[rev-vdW-DF2] Ag_Si defect 0.5 Å beneath the Si/Ti-terminated (131) surface of C54 TiSi₂, lattice constants ordered a < b < c (remark: this method missed its lab check on pure metals): E_sub (Ag replacing Si, solid Ag and Si as references) = 0.86 eV, E_seg (vs. equivalent site 4.6 Å deep, negative when this site is preferred) = -1.36 eV